Formula	Space group	Method	Remark	Formation enthalpy [eV per atom]
Al3CoPt2	P4/mmm	PET-OMat-S (machine-learned potential)	-	-0.82
CuBa2S3	Immm	r2SCAN+SOC	-	-1.70
Al4NbY	F-43m	DFT-PBEsol	-	-0.39
Al6Cu2Nb3Ti	R3m	DFT-PBEsol	-	-0.41
Cd4GeS5	I4/mmm	MS1	-	-0.42
ordered In0.5Ga1.5NAs	P3m1	DFT-PBEsol	-	0.00
Zr3N2	R-3c	GAM	-	-0.92
KLiCu2Br4	I222	DFT-HSE06	-	-1.17
CuSnS2	Pmna	DFT-r2SCAN	-	-0.12
MoTi2	I4/mmm	OFR2	-	-0.05
Sn2C	I-4m2	DFT-PBEsol	-	0.70
MnZr2Ta	Immm	DFT-r2SCAN	-	0.20
ZnHg4Se2Te3	I-4m2	DFT-r2SCAN	-	-0.28
In2SeCl4	I4/mmm	DFT-HSE06	-	-0.58
Ga6Sc2HfLa3	Cmmm	DFT-r2SCAN	-	-0.59
In3HfSc2	P4/mmm	DFT-PBEsol	-	-0.40
In2AgLiS4	I-4	MACE-MPA-0+D3(BJ) (machine-learned potential)	-	-0.76
W2Ta2C3	C2/m	optB86b-vdW	doubtful: it includes the strain energy of another functional's geometry	-0.36
PbCuPtMg	F-43m	PET-OMAD-S (machine-learned potential)	-	-0.13
InBiBa2S5	Cmc21	DFT-HSE06	-	-1.40
Al2CuAgO4	P-6m2	DFT-PBEsol	-	-2.07
stannite Cu2ZnSiS4	I-42m	DFT (LDA)	doubtful: it includes the strain energy of another functional's geometry	-0.66
BaPdZnIn	R3m	DFT-PBEsol	-	-0.45
GaTa2C	R-3m	vdW-DF	doubtful: it includes the strain energy of another functional's geometry	-0.41